DFT results

According to ωB97M-V//ωB97X-D3(BJ), the gas-phase dissociation AlH3(OMe2)⁺ → AlH3⁺ + Me2O (remark: not checked against measurements) has a D(0 K) of 2.64 eV. At the ωB97M-V//ωB97X-D3(BJ) level, the gas-phase dissociation Mo(CO)4(PMe3)⁻ → Mo(CO)3(PMe3)⁻ + CO (remark: not checked against measurements) shows a D(0 K) of 1.94 eV. At the ωB97M-V//ωB97X-D3(BJ) level, the gas-phase dissociation WCl5(NEtMe)⁺ → WCl4(NEtMe) + Cl⁺ (remark: not checked against measurements; the ion is at best metastable) shows a D(0 K) of 6.28 eV. At the ωB97M-V//ωB97X-D3(BJ) level, the gas-phase dissociation Ta(NEt2)2⁺ (rearranged) → Ta(NEt2) + NEt2⁺ (rearranged) (remark: not checked against measurements; a ground state's spin is unsure; spin-contaminated) shows a D(0 K) of 3.52 eV. At the ωB97M-V//ωB97X-D3(BJ) level, gas-phase cleavage of TiCl₃(OH)⁺ into TiCl₃ and OH with charge retention on OH (remark: not checked against measurements) shows a D(0 K) of 6.22 eV. According to ωB97M-V//ωB97X-D3(BJ), the gas-phase dissociation HfCl(NMe2)2⁻ → HfCl(NMe2)⁻ + NMe2 (remark: not checked against measurements) has a D(0 K) of 3.70 eV. At the ωB97M-V//ωB97X-D3(BJ) level, the gas-phase reaction RuCl₂(CO)₃⁻ → RuCl(CO)₃ + Cl⁻ (remark: not checked against measurements) shows a D(0 K) of 2.06 eV. At the ωB97M-V//ωB97X-D3(BJ) level, the gas-phase reaction TiCl₂(NH₂)⁻ → TiCl(NH₂) + Cl⁻ (remark: not checked against measurements) shows a D(0 K) of 2.51 eV. At the ωB97M-V//ωB97X-D3(BJ) level, the gas-phase dissociation Ir(CO)(NH3)⁻ → Ir(NH3)⁻ (as loosely held pieces) + CO (remark: not checked against measurements; unsure, as CCSD(T) disagrees; includes a large, rough spin-orbit shift) shows a D(0 K) of 2.80 eV. At the ωB97M-V//ωB97X-D3(BJ) level, the gas-phase dissociation BrF3⁺ → BrF2⁺ + F (remark: not checked against measurements) shows a D(0 K) of 0.83 eV. According to ωB97M-V//ωB97X-D3(BJ), the gas-phase dissociation Ru(acac)2(CO)2⁻ → Ru(acac)(CO)2 + acac⁻ (acac: acetylacetonato) (remark: not checked against measurements) has a D(0 K) of 1.23 eV. According to ωB97M-V//ωB97X-D3(BJ), the gas-phase dissociation HfCl3(OPh)⁻ → HfCl2(OPh)⁻ + Cl (remark: not checked against measurements) has a D(0 K) of 5.02 eV. According to ωB97M-V//ωB97X-D3(BJ), the gas-phase dissociation AlF3(SMe2)⁺ (in loosely held pieces) → AlF2(SMe2)⁺ + F (remark: not checked against measurements) has a D(0 K) of 3.54 eV. At the ωB97M-V//ωB97X-D3(BJ) level, the gas-phase dissociation RuOI2⁺ → RuI2 + O⁺ (remark: not checked against measurements) shows a D(0 K) of 8.91 eV. According to ωB97M-V//ωB97X-D3(BJ), the gas-phase dissociation TaF5(PMe3)⁺ (in loosely held pieces) → TaF4(PMe3) + F⁺ (remark: not checked against measurements) has a D(0 K) of 14.89 eV. At the ωB97M-V//ωB97X-D3(BJ) level, CH₃F⁺ → CH₂F⁺ + H (gas phase) (remark: not checked against measurements) shows a D(0 K) of 0.94 eV. At the ωB97M-V//ωB97X-D3(BJ) level, formation of the H⁺ fragment ion from gaseous CH₃Br⁺ by neutral loss of CH₂Br (remark: not checked against measurements) shows a D(0 K) of 7.42 eV. According to ωB97M-V//ωB97X-D3(BJ), the gas-phase reaction AlH₂Cl⁻ → AlHCl + H⁻ (remark: not checked against measurements) has a D(0 K) of 3.33 eV. According to ωB97M-V//ωB97X-D3(BJ), the reaction Ga(SiH₃)⁺(g) → Ga⁺(g) + SiH₃(g) (remark: not checked against measurements) has a D(0 K) of 0.78 eV. According to ωB97M-V//ωB97X-D3(BJ), the gas-phase dissociation Al(CH2SiMe3)Cl2⁺ (rearranged) → AlCl2 + CH2SiMe3⁺ (rearranged) (remark: not checked against measurements) has a D(0 K) of 1.05 eV. According to ωB97M-V//ωB97X-D3(BJ), formation of the F⁺ fragment ion from gaseous SOF⁺ by neutral loss of SO (remark: not checked against measurements) has a D(0 K) of 11.40 eV. At the ωB97M-V//ωB97X-D3(BJ) level, the gas-phase dissociation TaClBr⁻ → TaBr⁻ + Cl (remark: not checked against measurements; includes a large, rough spin-orbit shift; a ground state's spin is unsure) shows a D(0 K) of 5.41 eV. According to ωB97M-V//ωB97X-D3(BJ), the gas-phase dissociation SiO(OH)2⁺ → Si(OH)2 + O⁺ (remark: not checked against measurements) has a D(0 K) of 9.06 eV. At the ωB97M-V//ωB97X-D3(BJ) level, the gas-phase dissociation MoCl2(NMe2)⁻ → MoCl2⁻ + NMe2 (remark: not checked against measurements) shows a D(0 K) of 2.36 eV.